| Formula | Space group | observed | Method | Result |
|---|---|---|---|---|
| PbV2O6 | C2/m | PbV2O6 (Pnma): density = 5.88 g/cm³ | r²SCAN+U | density 4.89 g/cm3; energy above the convex hull of competing phases 16 meV per atom |
| Ni$_{3}$Be$_{4}$Si$_{2}$ | No. 160 | - | DFT (PBEsol) | density 5.00 g/cm3; energy above the convex hull of competing phases 45 meV per atom; Fermi-level density of states 0.25 per eV per atom |
| Na$_{3}$PO$_{4}$ | No. 31 | Na3PO4 (P-421c): cohesive energy = 3550.7 kJ/mol, or 4.6 eV per atom (enthalpy of atomisation at 298.15 K) | r2SCAN meta-GGA | density 2.51 g/cm3; energy above the convex hull of competing phases 13 meV per atom; E$_{coh}$ per atom 4.60 eV atom⁻¹ |
| Rb$_{4}$Bi$_{4}$O$_{11}$F | No. 123 | - | r²SCAN+rVV10 | density 7.45 g/cm3; E$_{coh}$ per atom 3.71 eV atom⁻¹; Fermi-level density of states 0.07 per eV per atom |
| NaBaBr$_{3}$ | No. 62 | - | r2SCAN meta-GGA | density 4.11 g/cm3; energy above the convex hull of competing phases 18 meV per atom |
| ScPd$_{2}$Sb | No. 225 | - | r²SCAN+rVV10 | density 9.01 g/cm3; energy above the convex hull of competing phases 89 meV per atom; E$_{coh}$ per atom 4.84 eV atom⁻¹; Fermi-level density of states 0.32 per eV per atom |
| AuZn2 | P-62m | - | r2SCAN meta-GGA | density 11.59 g/cm3; energy above the convex hull of competing phases 29 meV per atom; E$_{coh}$ per atom 2.29 eV atom⁻¹; Fermi-level density of states 0.23 per eV per atom |
| Y$_{5}$Ru$_{2}$Bi | No. 140 | - | r²SCAN+rVV10 | density 6.99 g/cm3; energy above the convex hull of competing phases 23 meV per atom; E$_{coh}$ per atom 5.21 eV atom⁻¹; Fermi-level density of states 0.84 per eV per atom |
| (CF$_{4}$)(NOF$_{3}$) | No. 160 | - | r²SCAN+rVV10 | density 2.15 g/cm3; energy above the convex hull of competing phases 12 meV per atom; E$_{coh}$ per atom 3.43 eV atom⁻¹ |
| Ag$_{2}$BiHg$_{2}$Al$_{4}$SbTe$_{6}$ | No. 25 | - | r2SCAN meta-GGA | density 5.94 g/cm3; energy above the convex hull of competing phases 75 meV per atom; E$_{coh}$ per atom 2.75 eV atom⁻¹ |
| CrHfSbO6 | P42nm | - | r²SCAN+U | density 7.24 g/cm3; energy above the convex hull of competing phases 29 meV per atom |
| Rh$_{2}$Ir | No. 166 | - | DFT (PBEsol) | density 16.06 g/cm3; Fermi-level density of states 1.23 per eV per atom |
| W$_{4}$P$_{3}$Te$_{2}$ | No. 160 | - | r²SCAN+D4 | density 11.22 g/cm3; energy above the convex hull of competing phases 61 meV per atom; Fermi-level density of states 0.32 per eV per atom |
| KAuH3 | P4/mbm | - | r²SCAN+rVV10 | density 5.71 g/cm3; energy above the convex hull of competing phases 10 meV per atom; E$_{coh}$ per atom 2.57 eV atom⁻¹ |
| Cu$_{5}$Co$_{3}$GaAlO$_{10}$ | No. 160 | - | r²SCAN+U | density 6.19 g/cm3; energy above the convex hull of competing phases 8 meV per atom |
| ZrV2O7 | Pa-3 | density = 3.0223 g/cm³ (cubic, ceramic, 300 K, XRD Rietveld refinement) | r2SCAN meta-GGA | density 2.86 g/cm3; energy above the convex hull of competing phases -35 meV per atom; E$_{coh}$ per atom 6.38 eV atom⁻¹ |
| V$_{2}$CrMnSi | No. 160 | - | r2SCAN meta-GGA | density 6.36 g/cm3; energy above the convex hull of competing phases -5 meV per atom; E$_{coh}$ per atom 4.53 eV atom⁻¹ |
| LiInCl$_{2}$ | No. 140 | - | HSE06+D3 | density 3.70 g/cm3; energy above the convex hull of competing phases 40 meV per atom |
| Be$_{13}$SnTe$_{14}$ | No. 156 | - | r²SCAN+rVV10 | density 5.17 g/cm3; energy above the convex hull of competing phases 24 meV per atom; E$_{coh}$ per atom 3.60 eV atom⁻¹ |
| CaZr2O2N2 | Pnma | - | rev-vdW-DF2 | density 5.23 g/cm3; energy above the convex hull of competing phases 41 meV per atom |
| BeB$_{2}$S$_{4}$ | No. 82 | - | r2SCAN meta-GGA | density 2.66 g/cm3; energy above the convex hull of competing phases 33 meV per atom; E$_{coh}$ per atom 4.65 eV atom⁻¹ |
| ZnGe$_{4}$Se$_{5}$ | No. 160 | - | r²SCAN+rVV10 | density 5.36 g/cm3; energy above the convex hull of competing phases 75 meV per atom; E$_{coh}$ per atom 3.42 eV atom⁻¹ |
| Na3NdBi | P4/nmm | - | r2SCAN meta-GGA | density 3.65 g/cm3; energy above the convex hull of competing phases 46 meV per atom; Fermi-level density of states 0.40 per eV per atom |
| Cs$_{2}$Cd$_{2}$Te$_{3}$ | No. 92 | - | r²SCAN+rVV10 | density 5.03 g/cm3; energy above the convex hull of competing phases 61 meV per atom; E$_{coh}$ per atom 2.56 eV atom⁻¹ |
| Mg4P6ON12 | I-43m | - | r2SCAN meta-GGA | density 2.94 g/cm3; energy above the convex hull of competing phases -44 meV per atom; E$_{coh}$ per atom 4.88 eV atom⁻¹ |
| ScCoSi$_{3}$ | No. 65 | - | r2SCAN meta-GGA | density 4.15 g/cm3; energy above the convex hull of competing phases 19 meV per atom; E$_{coh}$ per atom 5.12 eV atom⁻¹; Fermi-level density of states 0.42 per eV per atom |
| LiVO$_{3}$ | No. 161 | LiVO3 (monoclinic, C2/c): density = 3.0005 g/cm³ | r2SCAN meta-GGA | density 3.73 g/cm3; energy above the convex hull of competing phases 22 meV per atom; E$_{coh}$ per atom 5.45 eV atom⁻¹ |
| LiAl$_{2}$O$_{4}$H | No. 164 | - | r2SCAN meta-GGA | density 3.35 g/cm3; E$_{coh}$ per atom 5.52 eV atom⁻¹ |
| Ca2GaSiAs | P63/mmc | - | HSE06 hybrid DFT | density 3.41 g/cm3; energy above the convex hull of competing phases 53 meV per atom |
| Bi4Te | P-3m1 | - | r²SCAN+rVV10 | density 9.05 g/cm3; energy above the convex hull of competing phases 4 meV per atom; E$_{coh}$ per atom 2.61 eV atom⁻¹; Fermi-level density of states 0.036 per eV per atom |
| CaAl$_{4}$As$_{4}$ | No. 164 | - | r2SCAN meta-GGA | density 3.57 g/cm3; energy above the convex hull of competing phases 54 meV per atom; E$_{coh}$ per atom 3.80 eV atom⁻¹ |
| Li$_{2}$NiO$_{2}$ | No. 164 | - | r2SCAN meta-GGA | density 4.20 g/cm3; energy above the convex hull of competing phases 30 meV per atom; E$_{coh}$ per atom 4.35 eV atom⁻¹ |